Within DD-RSH-CAM, Cd1 Te3 Zn2 (Cc) (-0.75% biaxial strain in the (001) plane) is found to have a theoretical minimum direct band gap of 2.296 eV.
Ag3 F1 Se1 (R3) (on the lattice of Ag3SF) was studied in AK13, where its average high-frequency dielectric constant equals 6.227 and its long-wavelength index of refraction (isotropic average) equals 2.495.
Within PET-MAD-S 1.6 (machine-learned potential), NbAu3 (P4/mmm) is found to have an arithmetic mean of the Voigt and Reuss shear moduli of 38.41 GPa, a polycrystalline Young's modulus (Hill) of 105.3 GPa, a C11 of 208.2 GPa, a C12 of 115.0 GPa, a C13 of 106.3 GPa and a C33 of 163.9 GPa.
Al3 As3 Ga1 P1 (Amm2) (+1.5% biaxial strain in the (001) plane) was studied in r2SCAN, where its strain energy Es equals 3.765 meV per atom and its mean in-plane stress σ∥ (positive = tensile) equals 1.806 GPa.
Within optB86b-vdW, Au1 In1 Pt2 (P4/mmm) is found to have an E_f of -0.32 eV atom⁻¹.
Within EAM (force field), Au2 Pt3 (P-3m1) (+3% biaxial strain in the (11-20) plane, other dimensions held) (remark: without LO-TO splitting) is found to have a maximum zone-center phonon frequency (no LO-TO splitting) of 114 cm-1.
Within HISS, ZrTi2CuO (I4/mcm) is found to have a theoretical VBM–CBM gap of 0.00 eV.
Within BEEF-vdW, SrNiZnGa (R3m) (on the lattice of SrAgZnGa) is found to have a lowest Γ-point phonon frequency excluding acoustic modes (imaginary reported as negative) of 60.22 cm-1.
K1 Na2 Sb1 (Fm-3m) was studied in PBEsol on HSE06 bands with spin–orbit coupling, where its directionally averaged electron mobility at 300 K equals 504.8 cm² V⁻¹ s⁻¹ and its isotropically averaged hole mobility (T = 300 K) equals 38.79 cm² V⁻¹ s⁻¹.
Hg4 Se2 Te3 Zn1 (Imm2) was studied in r2SCAN, where its V/N equals 31.5 A^3/atom.
Within r2SCAN+D3(BJ)-ATM, F6 I1 Rb1 (R-3) (on the lattice of CsIF6) is found to have a theoretical minimum direct band gap of 4.440 eV.
Mo1 Si2 V3 (Fmm2) was studied in vdW-DF3-opt2, where its V/N equals 13.5 A^3/atom.
Ac1 Cl1 S1 (F-43m) (-0.5% biaxial strain in the (111) plane) was studied in PET-OMat-S (machine-learned potential), where its strain energy Es equals 0.313 meV per atom and its mean in-plane stress σ∥ (positive = tensile) equals -0.342 GPa.
Ga1 In3 N5 Y1 (R3m) was studied in PET-OMAD-S (machine-learned potential), where its lowest Γ-point phonon frequency excluding acoustic modes (imaginary reported as negative) equals 40.52 cm-1.
Experiment gives unstrained ZnGeP2 (I-42d) a smallest direct gap of 2.39 eV (300 K, reflectance spectra). Within HISS+SOC, chalcopyrite ZnGeP2 (I-42d) (+1.12% shear strain between [100] and [001]) is found to have a theoretical minimum direct band gap of 2.288 eV.
Ca4SeTe3 (Cmmm) (+3% uniaxial strain along [010]) was studied in r2SCAN, where its longest Te bond length in the first coordination shell equals 3.293 Å and its average transverse strain equals -0.417 %.
Al1 Ca1 Mg1 Pt2 (I-4m2) was studied in SevenNet-0 (machine-learned potential) (remark: without LO-TO splitting), where its maximum zone-center phonon frequency (no LO-TO splitting) equals 303 cm-1.
Within PET-OMat-S (machine-learned potential), Ga1 La1 Mg1 Zn2 (I-4m2) is found to have an arithmetic mean of the Voigt and Reuss shear moduli of 25.84 GPa, a polycrystalline Young's modulus (Hill) of 67.50 GPa, a C11 of 77.77 GPa, a C12 of 45.67 GPa, a C13 of 49.64 GPa and a C33 of 76.01 GPa.
Within PBEsol, NaAg5Po2F2 (I4/mmm) is found to have an E_f of -0.43 eV atom⁻¹.
Within HSE06, Cd5ZnSeS3Te2 (Cm) (remark: without LO-TO splitting) is found to have a maximum zone-center phonon frequency (no LO-TO splitting) of 288 cm-1.
Within PET-MAD-S 1.6 (machine-learned potential), Ge1 N4 Sn1 Zn2 (I-4) is found to have a K0 of 161 GPa.
Within PET-OMat-S (machine-learned potential), 9R-barium ruthenate (-1.2% uniaxial strain along [11-20]) is found to have a strain energy Es of 0.779 meV per atom and a uniaxial stress (+ tensile, − compressive) of -1.517 GPa.
As1 Be1 Li1 (P63/mmc) was studied in HSE06 (remark: doubtful: it includes the strain energy of another functional's geometry), where its E_f equals -0.03 eV atom⁻¹.
Bi1 Cs1 F4 (P4/mmm) was studied in r2SCAN, where its E_f equals -2.74 eV atom⁻¹.